DFT results

r2SCAN+rVV10 run on C7H8Cl2Pt [C2/c] finished: electrons per atom (filled shells, Pt 5d) = 8.3, band centre from the valence band top (filled shells, Pt 5d) = -2.26 eV, electrons per atom (filled shells, C 2p) = 3.0, electrons per atom (filled shells, H 1s) = 0.7, band centre from the valence band top (filled shells, H 1s) = -5.64 eV, electrons per atom (filled shells, Cl 3p) = 5.5
r2SCAN meta-GGA run on silver lead chloride Ag6PbCl8 [R-3] finished: electrons per atom (filled shells, Ag 4d) = 9.9, band centre from the valence band top (filled shells, Ag 4d) = -2.02 eV, electrons per atom (filled shells, Pb 6s) = 2.0, band centre from the valence band top (filled shells, Pb 6s) = -7.06 eV, electrons per atom (filled shells, Pb 6p) = 1.2, electrons per atom (filled shells, Cl 3p) = 5.6
r2SCAN+U run on barium copper plutonium oxide BaCuPuO5 [C2/c] finished: electrons per atom (filled shells, Pu 5f) = 4.7, band centre from the valence band top (filled shells, Pu 5f) = -2.13 eV, electrons per atom (filled shells, O 2p) = 4.8, band centre from the valence band top (filled shells, O 2p) = -2.84 eV
r2SCAN meta-GGA run on barium aluminum germanide BaAlGe [P6_3/mmc] finished: electrons per atom (filled shells, Ge 4p) = 3.5, band centre from the Fermi level (filled shells, Ge 4p) = -2.73 eV
r2SCAN meta-GGA run on Hf3B2Bi [P6_3/mmc] finished: electrons per atom (filled shells, Hf 5d) = 2.9, band centre from the Fermi level (filled shells, Hf 5d) = -2.09 eV, electrons per atom (filled shells, B 2p) = 2.6, band centre from the Fermi level (filled shells, B 2p) = -1.61 eV, electrons per atom (filled shells, Bi 6s) = 1.7, band centre from the Fermi level (filled shells, Bi 6s) = -11.36 eV
r2SCAN meta-GGA run on yttrium chromium gold carbide Y2CrAuC [P4/mmm] finished: electrons per atom (filled shells, C 2p) = 3.4, band centre from the Fermi level (filled shells, C 2p) = -2.86 eV
r2SCAN+rVV10 run on C7H4ONBr [P2_1] finished: electrons per atom (filled shells, N 2p) = 3.3, band centre from the valence band top (filled shells, N 2p) = -3.48 eV, electrons per atom (filled shells, Br 4p) = 5.0, band centre from the valence band top (filled shells, Br 4p) = -2.44 eV
r2SCAN meta-GGA run on holmium ruthenium boride HoRuB2 [Pnma] finished: electrons per atom (filled shells, Ho 5d) = 2.1, band centre from the Fermi level (filled shells, Ho 5d) = -2.89 eV, electrons per atom (filled shells, Ru 4d) = 7.1, band centre from the Fermi level (filled shells, Ru 4d) = -2.83 eV, electrons per atom (filled shells, B 2p) = 2.5, band centre from the Fermi level (filled shells, B 2p) = -3.96 eV
r2SCAN+rVV10 run on calcium bismuth indium bromide CaBiInBr6 [P-31c] finished: electrons per atom (filled shells, Bi 6s) = 2.0, band centre from the valence band top (filled shells, Bi 6s) = -10.27 eV, electrons per atom (filled shells, Bi 6p) = 2.0, electrons per atom (filled shells, In 5s) = 1.9, band centre from the valence band top (filled shells, In 5s) = -2.23 eV, electrons per atom (filled shells, In 5p) = 0.8
r2SCAN meta-GGA run on Sc-Hf-Ti compound ScHfTi [P-6m2] finished: electrons per atom (filled shells, Sc 3d) = 2.0, band centre from the Fermi level (filled shells, Sc 3d) = -1.11 eV, electrons per atom (filled shells, Hf 5d) = 3.1, band centre from the Fermi level (filled shells, Hf 5d) = -1.29 eV, electrons per atom (filled shells, Ti 3d) = 2.9, band centre from the Fermi level (filled shells, Ti 3d) = -0.90 eV
r2SCAN+rVV10 run on (NH4)2MoS4 [Pnma] finished: electrons per atom (filled shells, N 2p) = 4.2, band centre from the valence band top (filled shells, N 2p) = -8.77 eV, electrons per atom (filled shells, H 1s) = 0.5, band centre from the valence band top (filled shells, H 1s) = -8.78 eV, electrons per atom (filled shells, Mo 4d) = 4.9, band centre from the valence band top (filled shells, Mo 4d) = -3.02 eV
r2SCAN+rVV10 run on Ra2HfSe4 [I4/mmm] finished: electrons per atom (filled shells, Hf 5d) = 2.8, electrons per atom (filled shells, Se 4p) = 5.0, band centre from the valence band top (filled shells, Se 4p) = -1.77 eV
r2SCAN meta-GGA run on La6CoAu2N [P21/c] finished: electrons per atom (filled shells, La 5d) = 2.1, band centre from the Fermi level (filled shells, La 5d) = -1.73 eV, electrons per atom (filled shells, La 4f) = 0.2, band centre from the Fermi level (filled shells, La 4f) = -1.65 eV, electrons per atom (filled shells, Co 3d) = 8.0, band centre from the Fermi level (filled shells, Co 3d) = -1.60 eV
r2SCAN+rVV10 run on cesium potassium tin oxide CsKSn2O3 [R-3m] finished: electrons per atom (filled shells, Sn 5p) = 1.4, band centre from the valence band top (filled shells, Sn 5p) = -3.43 eV, electrons per atom (filled shells, O 2p) = 5.1, band centre from the valence band top (filled shells, O 2p) = -3.42 eV
r2SCAN meta-GGA run on Nb3GeC [Cmcm] finished: electrons per atom (filled shells, Nb 4d) = 4.2, band centre from the Fermi level (filled shells, Nb 4d) = -2.98 eV, electrons per atom (filled shells, Ge 4s) = 1.2, band centre from the Fermi level (filled shells, Ge 4s) = -9.83 eV, electrons per atom (filled shells, Ge 4p) = 2.9, band centre from the Fermi level (filled shells, Ge 4p) = -3.75 eV
r2SCAN meta-GGA run on Ba-La-Ru compound BaLa3Ru [C2/m] finished: electrons per atom (filled shells, Ru 4d) = 7.4, band centre from the Fermi level (filled shells, Ru 4d) = -2.52 eV